DFT results

Calculations on ZrBeSi [P63/mmc] with revTPSS (remark: doubtful: it includes the strain energy of another functional's geometry) yield a formation energy of -0.83 eV/atom.

With SevenNet-0 (machine-learned potential), we obtain for triclinic Na$_8$SnGeO$_6$ [P1] a formation energy of -1.45 eV/atom.

With PBE+D3(BJ), we obtain for monoclinic aluminum niobium telluride AlNbTe$_4$ [P2/m] a formation energy of -0.29 eV/atom.

Calculations on tetragonal HfZrSiGeO$_8$ [I$\bar{4}$] with r²SCAN yield a formation energy of -3.09 eV/atom.

Calculations on trigonal WTi$_3$Se$_5$Te$_2$S [P3m1] with rVV10 yield a formation energy of -0.72 eV/atom.

With PBE+D3(BJ), we obtain for a 2D sheet of monoclinic BiSb$_3$Te$_6$ [Cm] (1 ML) a formation energy of -0.06 eV/atom.

With GGA-PBEsol, we obtain for monoclinic In$_2$GaAl$_3$SbAs$_5$ [Cm] a formation energy of -0.27 eV/atom.

Calculations on Au2Cu5 [C2/m] with GGA-PBEsol yield a formation energy of 0.00 eV/atom.

Calculations on a 2D sheet of rhombohedral bismuth selenide Bi$_3$Se$_4$ [R$\bar{3}$m] (1 ML) with r²SCAN (remark: doubtful: it includes the strain energy of another functional's geometry) yield a formation energy of -0.32 eV/atom.

Calculations on a 2D sheet of monoclinic tungsten sulfide selenide [C2/m] (1 ML) with PBE+D3(BJ) yield a formation energy of -0.66 eV/atom.

Calculations on a 2D sheet of monoclinic NbSn$_2$S$_4$Se$_2$ [Cm] (1 ML) with PBE+D3(BJ) yield a formation energy of -0.53 eV/atom.

Calculations on rhombohedral Al$_3$InAsSb$_3$ [R3m] with GGA-PBE (remark: doubtful: it includes the strain energy of another functional's geometry) yield a formation energy of -0.19 eV/atom.

Calculations on cubic ordered InAs$_{0.75}$P$_{0.25}$ [P$\bar{4}$3m] with r²SCAN yield a formation energy of -0.38 eV/atom.

With GGA-PBE, we obtain for half-Heusler titanium cobalt antimonide a formation energy of -0.66 eV/atom.

Calculations on rhombohedral magnesium metastannate [R32] with PBE+D3(BJ) yield a formation energy of -2.14 eV/atom.

Calculations on monoclinic Li$_2$GeSe$_2$S [Cc] with GGA-PBEsol (remark: doubtful: it includes the strain energy of another functional's geometry) yield a formation energy of -0.78 eV/atom.